Calculated properties

When Ga2 La1 Ni1 Ru1 in P4/nmm is calculated with r2SCAN+rVV10, the DOS near E$_F$ (about ±0.2 eV) is 0.730 states/eV per atom.
We ran BLYP on a (100) film of YCo2BGe (about 7 Å thick (on the ordered crystal's own axes), with Pt for the outermost Co) and found that its DOS near E$_F$ (about ±0.2 eV) is 0.529 states/eV per atom.
When Ag1 Au1 Co1 Sn2(11$\bar{2}$0) in P3m1 (thickness t = 6.5 Å) is calculated with r2SCAN, the DOS near E$_F$ (about ±0.2 eV) is 0.457 states/eV per atom, the spin polarization near E$_F$ is -11.77 % and the maximum site-projected spin moment is 1.575 Bohr magnetons.
When Cu1 Ru1 Zn2 in Fm$\bar{3}$m is calculated with rev-vdW-DF2, the DOS near E$_F$ (about ±0.2 eV) is 0.299 states/eV per atom and the ⟨v$_F$⟩ is 6.253 10⁵ m/s.
When Cu3Ti-type Cu$_3$Sn(001) (thickness t = 14.3 Å) is calculated with PBEsol, the DOS near E$_F$ (about ±0.2 eV) is 0.369 states/eV per atom.
We ran HISS on Fe4 Mn3(110) in C2/m (thickness t = 7.6 Å) (remark: doubtful: the result may owe much to the strain of another method's geometry) and found that its DOS near E$_F$ (about ±0.2 eV) is 0.224 states/eV per atom and its spin polarization near E$_F$ is 2.91 %.
When Nb2W2Mo in Fmm2 is calculated with HISS, the DOS near E$_F$ (about ±0.2 eV) is 0.484 states/eV per atom.
We ran LDA (VWN) on Au1 Ba1 Pd2(11$\bar{2}$0) in R$\bar{3}$m (thickness t = 11.6 Å) and found that its DOS near E$_F$ (about ±0.2 eV) is 0.408 states/eV per atom.
When an atomically thin sheet of Mn1 Nb2 S6 in C2/m (thickness 1 layer) is calculated with rVV10 (remark: not the ground state), the DOS near E$_F$ (about ±0.2 eV) is 0.317 states/eV per atom, the spin polarization near E$_F$ is -50.74 % and the maximum site-projected spin moment is 2.864 Bohr magnetons.
When Mg1 N5 Ti4(001) in Immm (thickness t = 14.9 Å) is calculated with HISS, the DOS near E$_F$ (about ±0.2 eV) is 0.252 states/eV per atom.
We ran PBEsol on Co2 Si3(0001) in P$\bar{3}$m1 (thickness t = 4.6 Å) (remark: doubtful: a missing or small moment may come from starting with too little spin, or none) and found that its DOS near E$_F$ (about ±0.2 eV) is 0.696 states/eV per atom.
We ran v2-sregTM on Ba2AgAuAs2 in P-6m2 and found that its DOS near E$_F$ (about ±0.2 eV) is 0.031 states/eV per atom.
When the (10-10) surface of Zr3Rh2PdAl3 in P-62m (18.5 Å film) is calculated with r2SCAN+SOC, the DOS near E$_F$ (about ±0.2 eV) is 0.596 states/eV per atom.
When a (110) slab of Mo1 Ru3 Si2 (slab thickness of about 8 Å, indexed in the ordered cell, Ru atoms nearest the surface replaced with Co) is calculated with HSE06, the DOS near E$_F$ (about ±0.2 eV) is 0.417 states/eV per atom.
We ran r2SCAN on a (110) film of VNi5 (about 9 Å thick ({311} on the underlying cubic axes), with Pd for the outermost Ni) and found that its DOS near E$_F$ (about ±0.2 eV) is 0.812 states/eV per atom.
We ran HSE06 on the (010) surface of URuB4 in Cmmm (14.0 Å film) and found that its DOS near E$_F$ (about ±0.2 eV) is 0.313 states/eV per atom.
When Ga3 Pt2 Sc3 in P$\bar{6}$2m is calculated with r2SCAN, the DOS near E$_F$ (about ±0.2 eV) is 0.528 states/eV per atom.
When At1 Ba2 N2(010) in C2/c (thickness t = 6.6 Å) is calculated with PBEsol, the DOS near E$_F$ (about ±0.2 eV) is 0.352 states/eV per atom.
When Ga2 Pd1 Pt1 Zr2(11$\bar{2}$0) in P$\bar{6}$m2 (thickness t = 4.5 Å) is calculated with optPBE-vdW, the DOS near E$_F$ (about ±0.2 eV) is 1.075 states/eV per atom.
We ran mBEEF on the (10-11) surface of Pd2AuBi4 in R-3m (11.8 Å film) (remark: doubtful) and found that its DOS near E$_F$ (about ±0.2 eV) is 0.309 states/eV per atom.
When Ba1 Mg3(0001) in P6$_3$/mmc (thickness t = 8.0 Å) is calculated with HSE06, the DOS near E$_F$ (about ±0.2 eV) is 0.747 states/eV per atom.
We ran HISS on Cu2 Sr2 Zn1(100) in Immm (thickness t = 4.2 Å) (remark: doubtful) and found that its DOS near E$_F$ (about ±0.2 eV) is 0.416 states/eV per atom.
When a (10$\bar{1}$1) slab of Co1 Pt4 (approx. thickness: 7 Å, orientation: {733} (parent cubic basis), substitution: Ir for outermost Pt) is calculated with mBEEF, the DOS near E$_F$ (about ±0.2 eV) is 1.319 states/eV per atom, the spin polarization near E$_F$ is -10.93 % and the maximum site-projected spin moment is 2.117 Bohr magnetons.
When Al2 Ga3 Y1(11$\bar{2}$0) in P$\bar{3}$m1 (thickness t = 6.8 Å) is calculated with HSE06 (remark: doubtful), the DOS near E$_F$ (about ±0.2 eV) is 0.296 states/eV per atom.
When Co1 Ni5 Pt6(010) in Cmmm (thickness t = 17.1 Å) is calculated with PBEsol, the DOS near E$_F$ (about ±0.2 eV) is 1.370 states/eV per atom, the spin polarization near E$_F$ is -48.27 % and the maximum site-projected spin moment is 2.000 Bohr magnetons.
We ran LDA on Ag1 La1 Y1 Zn1(110) in F$\bar{4}$3m (thickness t = 10.3 Å) and found that its DOS near E$_F$ (about ±0.2 eV) is 1.064 states/eV per atom.
We ran HSE06 on Al1 Si1 Ta4(100) in I422 (thickness t = 6.2 Å) and found that its DOS near E$_F$ (about ±0.2 eV) is 0.902 states/eV per atom.
We ran SG4 on NiSn in P6/mmm and found that its DOS near E$_F$ (about ±0.2 eV) is 0.618 states/eV per atom.
When Nb2 O8 Ti1 V1(100) in Cmmm (thickness t = 9.9 Å) is calculated with r2SCAN, the DOS near E$_F$ (about ±0.2 eV) is 0.267 states/eV per atom, the spin polarization near E$_F$ is 88.93 % and the maximum site-projected spin moment is 2.013 Bohr magnetons.
When Fe1 Ir4 Ru4(110) in I4/mmm (thickness t = 11.3 Å) is calculated with PBEsol, the DOS near E$_F$ (about ±0.2 eV) is 1.179 states/eV per atom, the spin polarization near E$_F$ is -4.34 % and the maximum site-projected spin moment is 1.985 Bohr magnetons.
We ran WC on Al1 Au2 Ba1 Ga1(100) in I$\bar{4}$m2 (thickness t = 8.9 Å) and found that its DOS near E$_F$ (about ±0.2 eV) is 0.686 states/eV per atom.
We ran HSE06 on B1 Pt2 Yb1(11$\bar{2}$0) in P6$_2$22 (thickness t = 8.9 Å) and found that its DOS near E$_F$ (about ±0.2 eV) is 0.292 states/eV per atom.